| Compound | Space group | System | Functional | Remark | Result |
|---|---|---|---|---|---|
| TaAlPb2O6 | P4/mmm | N_{O} center (next to 1 Al and 1 Ta), on 1 of 18 sublattice sites | GGA-PBEsol | doubtful: it includes the strain energy of another functional's geometry | ΔE_sub 4.66 eV |
| LaRu2P2 | I4/mmm | Se substituting for P, 1 in 10 | GGA-PBE | - | mean density of states in a window of roughly ±0.4 eV centred on EF 0.516 states/eV per atom |
| ordered ZnSe0.2Te0.8 (11-20) | R3m | t_film = 4.2 Å | GGA-PBEsol | - | VBM depth below vacuum 5.44 eV |
| BiSnSbTe4 | R3m | nanosheet, 2 layers thick | r²SCAN+rVV10 | doubtful | VBM depth below vacuum 4.84 eV |